Calculated properties

ωB97M-V/SMD//B3LYP-D4 with no outer waters predicts that aqueous [Sn(C3H4N2)2(H2O)3]²⁺ (roughly square pyramidal, singlet, ligand bound by 2 ring N, protonated at ring N ×2; ligand, in any protonation state: pyrazole) has a WBI between Sn and the donor N atom in the ligand ring of 0.43, a lowest Wiberg index between tin and an aqua ligand of 0.12 and a Sn–H₂O Wiberg bond order (highest value) of 0.33.